At the r2SCAN+rVV10 level, TlNbO3 (P4mm) shows a ΔH_f of -2.3 eV per atom.

At the r2SCAN meta-GGA level, YNiPb (Pnma) shows a ΔH_f of -0.5 eV per atom.

At the r2SCAN+rVV10 level, Pb3I2Cl4 (#164) shows a ΔH_f of -1.2 eV per atom.

At the DFT (PBE) level, CoAlV2O8 (Pm) shows a ΔH_f of -2.1 eV per atom.

At the r2SCAN+rVV10 level, LaBiTa2O8 (C2) shows a ΔH_f of -3.0 eV per atom.

At the r2SCAN+rVV10 level, Bi2Te2S (#160) shows a ΔH_f of -0.3 eV per atom.

According to HSE06 hybrid DFT, In2Cu3Ca4P5 (#187) has a ΔH_f of -0.9 eV per atom.

According to r2SCAN+rVV10, CaTe2O5 (Fmm2) has a ΔH_f of -1.7 eV per atom.

At the r2SCAN+rVV10 level, RuKP (#129) shows a ΔH_f of -0.6 eV per atom.

According to DFT (PBEsol), Ti2BaK2N4 (#142) has a ΔH_f of -1.0 eV per atom.

According to r2SCAN meta-GGA, La3FeN4 (Pmmm) has a ΔH_f of -1.3 eV per atom.

At the r2SCAN+rVV10 level, sodium bisulfide (#99) shows a ΔH_f of -0.7 eV per atom. In experiments on NaSH (R-3m), the formation enthalpy is -56.3 kcal/mol.

According to r2SCAN meta-GGA, Sc2HgH2 (I4/mmm) has a ΔH_f of -0.7 eV per atom.

At the r2SCAN+rVV10 level, pyrite-type magnesium peroxide shows a ΔH_f of -1.9 eV per atom. In experiments on it, the formation enthalpy is -148.9 kcal/mol (298 K).

According to r2SCAN meta-GGA, Na2Ta2O5F2 (Ima2) has a ΔH_f of -3.1 eV per atom.

At the r2SCAN+rVV10 level, Sc4RbSe5 (#160) shows a ΔH_f of -1.8 eV per atom.